Q: What does HSE06 hybrid DFT give for the (100) InIr₂Ca₂ surface (P4/mbm) (6.9 Å film)?
A: The E_vac − E_F is 2.86 eV.

Task: estimate the r2SCAN meta-GGA result for the (10-10) surface of SrIn5 (P6/mmm) (9.0 Å film).
Answer: E_vac − E_F 3.86 eV

Task: estimate the DFT (PBEsol) result for the (101) TiScP surface (P4/nmm) (13.1 Å film).
Answer: E_vac − E_F 3.05 eV

Task: estimate the r2SCAN meta-GGA result for the (110) Ag₃Y₂Ba surface (P4/mmm) (5.2 Å film).
Answer: E_vac − E_F 2.75 eV

Q: What does HSE06 hybrid DFT give for the (112̄0) SnGaZr₄C₂ surface (P6̄m2) (6.6 Å film)?
A: The E_vac − E_F is 3.07 eV.

Q: What does HSE12 give for the (0001) surface of Pd3In (P63/mmc) (9.1 Å film)?
A: The E_vac − E_F is 4.74 eV.

Q: What does LDA+SOC give for the (100) AlGa₃Ca surface (I4mm) (10.8 Å film)?
A: The E_vac − E_F is 4.09 eV.

Q: What does DFT (PBEsol) give for the (110) PtMo₂Ti₃ surface (P4/mmm) (8.9 Å film)?
A: The E_vac − E_F is 4.45 eV.